Sn2CuAu3Sb2 (P2/m), 1/1 superlattice; r²SCAN; E_form: -0.05 eV per atom